Co2PtNi (space group Amm2, No. 38), ε_biax = -1.5% in the (100) plane; EAM (force field); strain energy Es 5.685 meV atom⁻¹; ⟨σ∥⟩ (tension positive) -5.393 GPa
Y8Te3 (space group C2/m, No. 12), ε_biax = +1% in the (100) plane; PET-OMAD-S (machine-learned potential); strain energy Es 1.732 meV atom⁻¹; ⟨σ∥⟩ (tension positive) 0.948 GPa
Rh (space group Fm-3m), +2% uniaxial strain along [110], other dimensions held; CHGNet 0.3.0 (machine-learned potential); strain energy Es 4.901 meV atom⁻¹; axial stress under uniaxial loading (tensile positive) 5.167 GPa
Mg2SnCdSe4 (space group C2/m, No. 12), ε_biax = -1.5% in the (010) plane; PBEsol; strain energy Es 3.797 meV atom⁻¹; ⟨σ∥⟩ (tension positive) -1.776 GPa
Ti5Co6Cu (space group Immm, No. 71), ε_[001] = +1.5%, uniaxial; MACE-MPA-0 (machine-learned potential); strain energy Es 1.245 meV atom⁻¹; axial stress under uniaxial loading (tensile positive) 2.123 GPa
Ga4TeSe3 (space group Cm), +0.8% uniaxial strain along [010]; PET-OMat-S+D3(BJ) (machine-learned potential); strain energy Es 0.390 meV atom⁻¹; axial stress under uniaxial loading (tensile positive) 0.591 GPa
Pt5Pd2Zn (space group I4/mmm, No. 139), ε_biax = -2.4% in the (100) plane; PET-OMAD-S (machine-learned potential); strain energy Es 11.88 meV atom⁻¹; ⟨σ∥⟩ (tension positive) -5.904 GPa
moganite (SiO2), ε_[100] = +3%, uniaxial; SevenNet-0 (machine-learned potential); strain energy Es 2.257 meV atom⁻¹; axial stress under uniaxial loading (tensile positive) 2.383 GPa
Ruddlesden-Popper Sr2TiO4, under uniaxial strain of +4.5% in the [110] direction, other dimensions fixed; rigid-ion Morse (force field); strain energy Es 17.19 meV atom⁻¹; axial stress under uniaxial loading (tensile positive) 8.302 GPa
Na3Ba3Sb2Bi (space group P-62m, No. 189), [11-20]–[0001] shear strain: +2.4%; PET-OMAD-S (machine-learned potential); strain energy Es 1.347 meV atom⁻¹; shearing stress 0.523 GPa
Hg3Zn4Te7 (space group R3m), -4.5% biaxial strain in the (0001) plane, other dimensions held; MACE-MPA-0 (machine-learned potential); strain energy Es 44.13 meV atom⁻¹; ⟨σ∥⟩ (tension positive) -5.322 GPa
SrO2 (space group I4/mmm, No. 139), under uniaxial strain of +2% in the [100] direction, other dimensions fixed; r2SCAN; strain energy Es 3.026 meV atom⁻¹; axial stress under uniaxial loading (tensile positive) 3.405 GPa
Zn7Cu (space group Fmmm, No. 69), -4.5% equibiaxial strain in (010), other strain components zero; HSE06; strain energy Es 37.26 meV atom⁻¹; ⟨σ∥⟩ (tension positive) -9.543 GPa
In3Ga4SbAs6 (space group R3m, No. 160), +2% equibiaxial strain in (0001), other strain components zero; r2SCAN; strain energy Es 9.015 meV atom⁻¹; ⟨σ∥⟩ (tension positive) 2.723 GPa
SnO2 (space group I4/m), +3.38% shear strain between [100] and [001]; rigid-ion Morse (force field); strain energy Es 4.159 meV atom⁻¹; shearing stress 2.617 GPa
CaAs (space group P-62m), -1% uniaxial strain along [0001]; MACE-MPA-0 (machine-learned potential); strain energy Es 0.754 meV atom⁻¹; axial stress under uniaxial loading (tensile positive) -0.925 GPa